First-principles data

Ag2MgSiSe4 (I-42m, #121)
functional: AMSET without the carriers' screening of phonons (r2SCAN's bands fitted to HSE06's, with spin-orbit coupling)
AMSET-calculated electron mobility μ_e at 600 K: 113 cm2/V·s
peak n-type thermoelectric power factor S²σ at 600 K from AMSET: 4.7 μW/(cm K²)
AMSET-predicted Seebeck coefficient α at 600 K for 10¹⁹ cm⁻³ electron doping: -184 uV/K
peak dimensionless figure of merit for electron carriers at 600 K with an assumed phonon thermal conductivity κ_ph: 0.24
AMSET electron mobility along the second-best axis at 600 K: 115 cm2/V·s
inverse electron lifetime due to polar phonons in the impurity-free crystal at 600 K: 71.5 per ps

stannite Cu2HgGeS4 (I-42m)
functional: AMSET without the carriers' screening of phonons (r2SCAN's bands fitted to HSE06's, with spin-orbit coupling)
AMSET-calculated electron mobility μ_e at 600 K: 153 cm2/V·s
peak n-type thermoelectric power factor S²σ at 600 K from AMSET: 5.7 μW/(cm K²)
AMSET-predicted Seebeck coefficient α at 600 K for 10¹⁹ cm⁻³ electron doping: -170 uV/K
peak dimensionless figure of merit for electron carriers at 600 K with an assumed phonon thermal conductivity κ_ph: 0.27
AMSET electron mobility along the second-best axis at 600 K: 151 cm2/V·s
inverse electron lifetime due to polar phonons in the impurity-free crystal at 600 K: 59.7 per ps

Au3TaTe4 (P-43m), temperature: 600, bands: hse06, carriers: electrons, doping: 19
functional: AMSET without the carriers' screening of phonons (r2SCAN's bands fitted to HSE06's, with spin-orbit coupling)
AMSET-calculated electron mobility μ_e at 600 K: 6 cm2/V·s
AMSET electron mobility along the second-best axis at 600 K: 6 cm2/V·s
relative contribution of polar optical phonons to electron scattering in the pure crystal at 600 K: 87 %
inverse electron lifetime due to polar phonons in the impurity-free crystal at 600 K: 81.6 per ps
electron mobility at n = 10¹⁹ cm⁻³ and 600 K (AMSET): 4 cm2/V·s
electrical conductivity at an electron concentration of 10¹⁹ cm⁻³ and 600 K (AMSET): 7 S/cm

YScTe2Se2 (P21/c, #14), temperature: 600, bands: hse06, carriers: electrons, doping: 19
functional: AMSET without the carriers' screening of phonons (r2SCAN's bands fitted to HSE06's, with spin-orbit coupling)
AMSET-calculated electron mobility μ_e at 600 K: 50 cm2/V·s
AMSET electron mobility along the second-best axis at 600 K: 1 cm2/V·s
relative contribution of polar optical phonons to electron scattering in the pure crystal at 600 K: 66 %
inverse electron lifetime due to polar phonons in the impurity-free crystal at 600 K: 112.9 per ps
electron mobility at n = 10¹⁹ cm⁻³ and 600 K (AMSET): 47 cm2/V·s
electrical conductivity at an electron concentration of 10¹⁹ cm⁻³ and 600 K (AMSET): 75 S/cm